First-principles data

- hexagonal Hf2Mg2ScNa (P-6m2, #187): r²SCAN+rVV10 heat of formation 0.13 eV per atom
- Ir2SnTe (Pmmn): r²SCAN incompressibility 166 GPa